Calculated properties

We ran r2SCAN+SOC on the neutral Pd vacancy (VPd) (site 4 of 7) in Pd-Ag compound Pd13Ag3 (Amm2, No. 38) (supercell size: 32 atoms) and found that its average DOS within approximately ±0.4 eV of the Fermi level is 1.256 states/eV per atom.